DFT results

According to DD-RSH-CAM, C4H2N4S4 (C2/c) (at 1.5 GPa) has a calculated E_gap of 5.70 eV.

According to WC, CdHg₃Zn₃Se₇ (R3m) has a calculated E_gap of 0.00 eV.